With r2SCAN, we obtain for rhodium on the gallium site (Rh_Ga) in CuAu-ordered GaAlAs2 (an ordered alloy) a nearest-neighbour distance dNN of Rh (neighbour: As), charge +2 of 2.38 Å, a displacement of Rh from the lattice site in charge state +2 of 0.07 Å, a nearest-neighbour distance dNN of Rh (neighbour: As), charge +1 of 2.40 Å, a displacement of Rh from the lattice site in charge state +1 of 0.04 Å, a nearest-neighbour distance dNN of Rh (neighbour: As), charge -2 of 2.42 Å and a displacement of Rh from the lattice site in charge state -2 of 0.08 Å.